DFT results

Crystal	Symmetry	System	Functional	Longest distance from Pb to its first shell of neighbours [Å]	Strain normal to the (100) plane [%]
PbZrO3	Amm2	-1.5% biaxial strain in the (100) plane	DFT (PBEsol)	2.645	1.062